DFT results

trimethyl(pyrrolidino)silane adsorbed on α-cristobalite SiO2(101) with 4.9 single silanols per nm², non-dissociative adsorption, θ = 0.61 nm⁻² / HSE06-D3//r2SCAN+rVV10 (remark: the same calculation in r2SCAN+rVV10 missed its lab check) / adsorption energy, defined as E(adsorbate/surface) − E(surface) − E(free adsorbate): -1.10 eV